First-principles data

| crystal | symmetry | system | theory | remark | max. atomic spin moment m<sub>s</sub> [Bohr magnetons] |
|---|---|---|---|---|---|
| LiSr<sub>2</sub>Fe<sub>2</sub>N<sub>3</sub> | C2/c | - | HSE12s | - | 3.030 |
| K<sub>3</sub>ReH<sub>6</sub> | Fm-3m | - | PBEsol | - | 1.619 |
| CrRu<sub>2</sub>Sn | R-3m | - | PBEsol | - | 2.328 |
| TaVCrC<sub>2</sub>(11-20) slab | R3m | t<sub>film</sub> = 8.9 Å | PBEsol | doubtful | 1.049 |